Calculated properties

hydroxyl-covered monoclinic HfO2(-111) with OH densities of 2.3 nm⁻² (terminal) and 2.3 nm⁻² (bridging), Hf atom (in Cl3Hf; bonded to 3 Cl, and to 3 O of the surface) of the adsorbed product of the step O-H* + HfCl4 → O-HfCl3* + HCl, adsorption density 0.76 nm⁻² by HSE06 ΔSCF on r2SCAN+rVV10 geometries (remark: not checked against measurements; the product may have lower forms; less sure for a transition metal in a compound) => Hf 4f7/2 CLS relative to Hf coordinated to 4 Cl in an isolated HfCl4 molecule -2.28 eV
amorphous SiO2 with 4.1 Si-CH3 per nm², Hf atom (in a molecule with no bond to the surface; bonded to 3 N and 5 C) of intact adsorbed HfCp(NMe2)3, coverage 0.69 per nm² by PBEsol ΔSCF on r2SCAN+rVV10 geometries (remark: not checked against measurements; one small patch, and a learned potential made the glass; less sure for a transition metal in a compound) => core-level shift (CLS) of Hf 4f7/2 referenced to Hf with 3 N and 5 C bonded neighbors in the isolated HfCp(NMe2)3 molecule -0.67 eV